{"compound": "amorphous SiO2 with 4.1×10¹⁴ OH/cm²", "system": "HfCl4 adsorbed, 1.45 nm² cell, gas at 10 Pa", "method": "transition-state theory on rev-vdW-DF2//r2SCAN+rVV10", "remark": "not checked against measurements; one patch of a glass that a learned potential made; the slab has a lower form", "log10 θ_mol,eq (fractional, non-reactive) at 250 °C": -4.4}